Simulation summary

the reaction CCHCHCC* → CCHCHC* + C* on Ir(100)
functional: rev-vdW-DF2
remark: this method missed its lab check
forward activation barrier from the adsorbed reactant: 1.38 eV

the reaction SiH3CH3* → CH3* + SiH3* on Si-terminated Mo3Si(110) precovered with 3.7 N(CH3)2 per nm², 1.35 nm² cell
functional: rev-vdW-DF2
remark: this method missed its lab check on clean surfaces' barriers; the layer rearranges into a higher form than its reference, and a lower one may exist; the search may have missed a lower arrangement of the layer
forward activation barrier from the adsorbed reactant: 1.20 eV
reverse Ea relative to isolated adsorbed products: 0.46 eV
energy of the activated complex relative to the reactant in the gas phase: 0.16 eV
change in apparent activation energy relative to the clean surface, both measured from the gas phase: 0.70 eV

H transfer to the surface (Si₃H₈* → SiH₃SiH₂SiH₂* + H*) on the Si-terminated (112) slab of tetragonal MoSi₂ with a preadsorbed F layer of 14.5 atoms nm⁻², simulation cell of 1.24 nm² in the surface plane
functional: RPBE//rev-vdW-DF2
remark: the surface itself rearranges; the layer rearranges into a lower form than its reference; the layer has a lower arrangement that the search missed; the barrier may be far too high, as the path may not begin at the reactant's lowest pose; counts from the reactant's rearranged layer; the top may be too high, as its layer is in a higher form than the reactant's; may include a further rebuilding of the surface; the reactant is unbound in this method, so this means little
forward activation barrier from the adsorbed reactant: 2.18 eV

CH₃OH* → CH₃* + OH* on Al/Ru-terminated RuAl(110)
functional: RPBE//rev-vdW-DF2
remark: the path may rise further; only an estimate, as no saddle converged
forward activation barrier from the adsorbed reactant: 0.93 eV
energy of the activated complex relative to the reactant in the gas phase: 0.77 eV

conversion of adsorbed Ru(acac)3 into adsorbed Ru(CH₃C(O)CHC(CH₂)O)(acac)2 plus adsorbed H on Ru(0001) covered beforehand with 5.7 NH per nm², 1.59 nm² cell, acac: acetylacetonate
functional: optB88-vdW//rev-vdW-DF2
remark: the same calculation in rev-vdW-DF2 missed its lab check on clean surfaces' barriers
forward activation barrier from the adsorbed reactant: 0.26 eV

the reaction SiH2I2* → SiH2I* + I* on Si-terminated C54-TiSi2(111) precovered with 5.9 I per nm², 1.36 nm² cell
functional: r2SCAN+rVV10//rev-vdW-DF2
remark: the same calculation in rev-vdW-DF2 missed its lab check on clean surfaces' barriers; the layer has a lower arrangement that the search missed; the surface itself rearranges
forward activation barrier from the adsorbed reactant: 1.51 eV
energy of the activated complex relative to the reactant in the gas phase: 1.01 eV

the reaction HCHO* → CH2* + O* on Rh(111) precovered with 1.9 (Cp) per nm², 1.57 nm² cell
functional: RPBE//rev-vdW-DF2
forward activation barrier from the adsorbed reactant: 1.11 eV
reverse Ea relative to isolated adsorbed products: 1.25 eV

SiClOCH₃* dissociation into CH₃O* + SiCl* on the silicon-terminated (210) surface of HfSi (b < c < a setting)
functional: rev-vdW-DF2
remark: this method missed its lab check
forward activation barrier from the adsorbed reactant: 0.56 eV

decomposition of ScBr₃* to ScBr₂* + Br* over Al/Sc-terminated Al₃Sc(111) in the presence of coadsorbed CH₃ (8.6 nm⁻²), simulation cell of 1.16 nm² in the surface plane
functional: rev-vdW-DF2
remark: this method missed its lab check on clean surfaces' barriers; the layer rearranges into a higher form than its reference, and a lower one may exist; the barrier may be too high, as the path starts above the reactants' lowest state; the saddle has no imaginary mode on a rigid slab
forward activation barrier from the adsorbed reactant: 1.79 eV

the reaction Mo((CH3)3CN)2Cl2* → Mo(CH3C(CH2)(CH3)N)((CH3)3CN)Cl2* + H* on Mo(110) precovered with 11.4 O per nm², 1.75 nm² cell
functional: r2SCAN+rVV10//rev-vdW-DF2
remark: the same calculation in rev-vdW-DF2 missed its lab check on clean surfaces' barriers; the layer rearranges into a higher form than its reference, and a lower one may exist; it may split as it lands; the layer has a lower arrangement that the search missed; the barrier may be too high, as the path starts above the reactants' lowest state
forward activation barrier from the adsorbed reactant: 1.72 eV

NH* dissociation to H* + N* on Al-terminated ZrAl₃(110) (D0₂₃ structure)
functional: optB88-vdW//rev-vdW-DF2
remark: the same calculation in rev-vdW-DF2 missed its lab check
forward activation barrier from the adsorbed reactant: 1.43 eV

the reaction AlH(CH3)2* → AlH(CH3)* + CH3* on Al/Ir-terminated IrAl(110) precovered with 2.9 CH2CHCH2 per nm², 1.02 nm² cell
functional: r2SCAN+rVV10//rev-vdW-DF2
remark: the same calculation in rev-vdW-DF2 missed its lab check on clean surfaces' barriers; the barrier may be far too high, as the path may not begin at the reactant's lowest pose
forward activation barrier from the adsorbed reactant: 1.35 eV
energy of the activated complex relative to the reactant in the gas phase: -1.95 eV
change in apparent activation energy relative to the clean surface, both measured from the gas phase: 0.99 eV